Computed values

Formula, Symmetry, System, Functional, Remark, Result
a free-standing (101) film of 5 cation layers cut from tetragonal (P42/nmc) HfO2, -, "indexed on a 3.6 × 3.6 × 5.2 Å cell, with 4 × (O added as a peroxide) on each face per 45 Å² cell", r2SCAN+rVV10, not checked against measurements; it may have no barrier to the lower form; only metastable, "surface relaxation of the metal-layer spacing d_1,2 compared with the bulk crystal (first layer outermost, mean of both surfaces) 5.5 %; surface relaxation of the metal-layer spacing d_2,3 compared with the bulk crystal (first layer outermost, mean of both surfaces) 0.9 %"
amorphous In-Ga-Zn-O (In:Ga:Zn = 10:1:1), -, "O atom (bonded to 3 In and 1 Zn at 2.01 to 2.20 Å), quenched structure 6, no defects", HSE06 on r2SCAN geometries, such values missed their lab check; a learned potential made the glass, oxygen-17 quadrupolar coupling C_Q 5.15 MHz
zinc-blende GaP, -, "nitrogen–tellurium defect pair (N_P–Te_P), q = +1", r²SCAN, -, net atomic charge from Bader analysis for one Ga atom 4.9 Å from the center of the defect 0.80 e; q_Bader(P) averaged over 4 atoms 5.0 Å from the defect center -0.81 e; net atomic charge from Bader analysis for one P atom 5.7 Å from the center of the defect -0.80 e
bare Rh(111) surface, -, "surface Rh atom (bonded to 9 Rh, and to N of the adsorbate; 0.1 Å above the adsorbate-free surface's top heavy atom; one of 2 alike) beside the adsorbed product of the step NMe2* → MeN=CH2* + H* (earlier: NMe2 is adsorbed alone), θ = 1.01 nm⁻²", r2SCAN+rVV10, the product may have lower forms, Rh-Rh bond length (min) 2.63 Å; longest Rh–Rh bond length 2.73 Å; Rh(surface)-N(adsorbate) bond distance 2.06 Å
iPrOH adsorbed on bare GaAs(110), -, "intact molecule, surface coverage 0.74 nm^-2", RPBE-D3//r2SCAN+rVV10, the same calculation in r2SCAN+rVV10 missed its lab check, "energy of adsorption, negative when adsorption is favorable -0.84 eV"
amorphous GaZnO_x (Ga/Zn = 5/1), -, "Ga atom (with a share of the trapped electrons; neighbours O at 1.87, 1.88 and 1.90 Å; nearest metal Ga at 2.46 Å; 1.63 Å from the defect) at an O vacancy (charge 0; the missing O was bonded to 3 Ga; nearest metals Ga at 1.5 Å, Ga at 1.6 Å, Ga at 2.1 Å, Ga at 3.6 Å and Ga at 3.7 Å)", HSE06 ΔSCF on r2SCAN geometries, not checked against measurements; a learned potential made the glass, Ga 2p BE shift vs. mean Ga BE of the defect-free film -0.35 eV
"vacancy-compensated Er-doped Pca2₁ ZrO2, Er on 6.25% of cation sites and vacancies on 1.56% of O sites", -, "epitaxial constraint: polar phase (111), biaxial strain -2%, orientation of lowest energy for this phase, 1 SQS, Zr30Er2O63", r2SCAN+rVV10, not checked against measurements, shortest pseudocubic lattice parameter 5.051 Å; middle pseudocubic lattice parameter 5.080 Å; longest pseudocubic axis 5.230 Å
amorphous GaZnO_x (Ga/Zn = 1/2), -, "O atom (bonded to 1 Ga and 3 Zn; 3.29 Å from the defect) at interstitial H (charge +1; as a hydroxyl; nearest metals Zn at 2.5 Å, Zn at 2.5 Å, Zn at 2.5 Å, Zn at 2.8 Å and Zn at 2.8 Å)", HSE06 on r2SCAN geometries, "such values missed their lab check; a learned potential made the glass; the sign means little, as η is near 1", oxygen-17 quadrupolar coupling C_Q -3.64 MHz
the reaction H2* → 2 H* on Al-terminated Al3Ta(110) precovered with 3.6 N(CH3)2 per nm², -, 1.4 nm² cell, optB88-vdW//rev-vdW-DF2, the same calculation in rev-vdW-DF2 missed its lab check on clean surfaces' barriers; the saddle is mainly another motion than the bond's breaking; it binds differently on the clean surface, "coverage-induced shift of the transition-state energy from its clean-surface value, both relative to the gas phase -0.13 eV"
pristine Ru(0001), -, "band of the bend of CH bonded to two C, Pt and Ru (the 6th highest in wavenumber of 8 such; one mode per cell) at the reacting site after the step Pt(MeCp)Me3 → C9H15Pt* + H* (Pt(MeCp)Me3 dissociates at a C-H bond of the ring's methyl), 1.0 nm² per periodic cell", rev-vdW-DF2, such values missed their lab check in r2SCAN+rVV10; the product may have lower forms, wave number (harmonic) 842 1/cm
"reactant complex (RC) for RhCl3 + (CH3)3CNH2 → Rh((CH3)3CNH)Cl2 + HCl (protolysis, gas phase)", -, total electron spin 0, r2SCAN-D4//ωB97X-D3(BJ), not checked against measurements; a ground state's spin is unsure, ΔH(298 K) relative to separated reactants -177.1 kJ mol⁻¹
A-La2O3, -, "carbon on the lanthanum site (C_La), μ_tot(q = +1) = 0 μB, μ_tot(q = 0) = 1 μB", HSE, one charge is never the lowest (negative U); the host also self-traps holes; such energies were too low in their lab check, vertical emission energy for radiative capture of a hole by the defect in charge state 0 3.63 eV
gaseous MoF3, -, name: molybdenum trifluoride, binary-encounter-Bethe (BEB) theory on Hartree-Fock orbitals with an ωB97M-V threshold, not checked against measurements, 10 eV total electron ionisation (EI) cross-section 0.00389 Å²; 12 eV total electron ionisation (EI) cross-section 0.165 Å²; 15 eV total electron ionisation (EI) cross-section 0.496 Å²; 20 eV total electron ionisation (EI) cross-section 1.29 Å²
amorphous In-Ga-Zn oxide (In:Ga:Zn = 4:1:1), -, "O atom (bonded to 2 In and 1 Zn at 1.88 to 2.10 Å), defect-free, quenched sample 5", r²SCAN, such values missed their lab check; a learned potential made the glass, oxygen-17 quadrupolar coupling C_Q 6.16 MHz; asymmetry parameter η of the electric field gradient tensor 0.52
IrCl3(ads) on Cl-precovered Ir(111) with an Cl areal density of 7.8 × 10^14 cm⁻², -, slab cell with a surface area of 1.03 nm², rev-vdW-DF2, "this method missed its lab check on clean surfaces; the layer rearranges into a higher form than its reference, and a lower one may exist; an adsorbed state may be short-lived; it may split as it lands; the search may have missed a lower arrangement of the layer", "E_ads − E_ads(clean surface), positive if weaker 2.25 eV"
β-Si3N4(0001) surface terminated with 6.0 NH2 and 6.0 NH per nm², -, "band of the scissor of NH2 bonded to Si (one mode per cell) at the reacting site before the step N-H* + N-HfCl3* → (N)2HfCl2* + HCl (earlier: HfCl4 binds at N-H and loses Cl as HCl), 1.5 nm² per periodic cell", GGA-PBEsol, "not checked against measurements; rough, from few k-points", in-plane IR intensity per cell (x + y) 17 km/mol
gaseous ReBr2, -, name: rhenium dibromide, binary-encounter-Bethe (BEB) theory on G0W0 levels//ωB97X-D3(BJ), not checked against measurements, 70 eV total electron ionisation (EI) cross-section 14.5 Å²; 100 eV total electron ionisation (EI) cross-section 13.6 Å²; 200 eV total electron ionisation (EI) cross-section 10.3 Å²; 500 eV total electron ionisation (EI) cross-section 5.84 Å²; 1000 eV total electron ionisation (EI) cross-section 3.49 Å²
α-quartz SiO2, P3_221, "sulfur–sodium defect pair (S_O–Na_i), charge 0, spin 1/2, about C1 symmetry, nucleus: O with 2 Si at 1.59 to 1.73 Å and 1 Na at 2.48 Å, 1.73 Å from the atom with the most spin", PBEsol on HSE06 geometries, -, a_iso(¹⁷O) -109 MHz; ¹⁷O anisotropic hfi parameter (A∥ − a)/2 -17.0 MHz; ¹⁷O quadrupole coupling constant -4.36 MHz; N↑ − N↓ in the atom's Voronoi cell 0.122 electrons
sellaite (MgF2), -, platinum interstitial defect (Pt_i), G₀W₀@r2SCAN + r2SCAN relaxation energies, "a lower state may be missing; spin-orbit coupling matters here, and is left out; less sure for a partly filled d or f shell; the host's gap may be too narrow; not converged with the cell's size; not checked against measurements", ε(+1/0) − Ev 6.97 eV
amorphous HfO2 on an amorphous In3GaZn2O8 substrate, -, Hf atom (bonded to 5 O at 2.00 to 2.19 Å and 1 N at 2.17 Å; bonded to the added N; 1.5 Å into the amorphous HfO2 from the interface) at N on O's site with added H (charge 0; 0.9 Å into the amorphous In3GaZn2O8 from the interface) in a stack, HSE, one small model of the interface, IAO partial charge on Hf in the ground state 1.53 e
O vacancy with added NH near the interface of SiO2 on the polar faces of 4H-SiC, -, "in a-SiO2 0.9 Å from interface 1, the Si-face 4H-SiC(0001)/a-SiO2 interface", HSE, one site in one model; not checked against measurements, "NH-radical binding energy (bound if >0), q = 0 before and after binding 6.08 eV; binding energy (positive if bound) relative to a free NH radical (Fermi level at the VBM of 4H-SiC) 5.38 eV; binding energy (positive if bound) relative to a free NH radical (Fermi level at mid-gap of 4H-SiC) 6.08 eV; binding energy (positive if bound) relative to a free NH radical (Fermi level at the CBM of 4H-SiC) 6.08 eV"
rutile TiO2 with 2 Sc for Ti and 1 Mo for Ti in 16 formula units, -, "lowest arrangement found, stress-free, space group Fmm2, the ideal rutile cell's axes a ≤ b, single domain at 0 K and fixed strain", r2SCAN+rVV10 with PBEsol's Born charges and ε∞, "this method missed its lab check; the rutile cell can't hold a distortion that may lower it; a very soft mode makes the permittivity uncertain along one axis; functionals disagree over twofold along one direction; functionals give different space groups; the cell is polar, so this may be a frozen ferroelectric's response; undoped rutile TiO2 comes out much too soft", smallest principal component of the static permittivity tensor 123; intermediate principal static relative permittivity 439; largest eigenvalue of the static dielectric tensor 520
amorphous InGaO_x (In/Ga = 2/1), -, "Ga atom (bonded to 4 O; 3.03 Å from the defect) at interstitial H (charge -1; as a hydroxyl; nearest metals Ga at 2.6 Å, In at 2.7 Å, In at 2.7 Å, In at 2.8 Å and Ga at 3.0 Å)", HSE06 on r2SCAN geometries, "such values missed their lab check; a learned potential made the glass; it may ionize in a larger cell; metals trap two of the electrons, and in HSE06 such forms are almost never as stable as charge +1; the sign means little, as η is near 1", gallium-71 quadrupolar coupling C_Q 9.6 MHz
sapphire (Al2O3), -, "niobium on the aluminum site (Nb_Al), charge 0, spin 1, about C3 symmetry, nucleus: O with 3 Al at 1.84 to 2.01 Å and 1 Nb at 2.12 Å, 2.12 Å from the atom with the most spin, mean of 3 alike", DD-PBE0 on HSE06 geometries, -, a_iso(¹⁷O) -1.07 MHz; ¹⁷O anisotropic hfi parameter (A∥ − a)/2 -1.27 MHz; ¹⁷O quadrupole coupling constant 2.64 MHz; N↑ − N↓ in the atom's Voronoi cell 0.044 electrons